When Sr₂LuFeO₆ (strontium lutetium iron oxide) (space group #225) is calculated with GGA-PBEsol (remark: not the ground state), the min. optical phonon freq. at Γ (imag. as negative) is -120.6 cm^-1.
When ScGeTe3 (space group P-31m) is calculated with rVV10, the min. optical phonon freq. at Γ (imag. as negative) is 52.37 cm^-1.
When S2 Se4 Si1 Sn2 (space group #156) (at 2 GPa) is calculated with rVV10, the min. optical phonon freq. at Γ (imag. as negative) is 25.89 cm^-1.
When Mg₃HgTe₄ (magnesium mercury telluride) (space group #215) is calculated with rev-vdW-DF2, the min. optical phonon freq. at Γ (imag. as negative) is 29.32 cm^-1.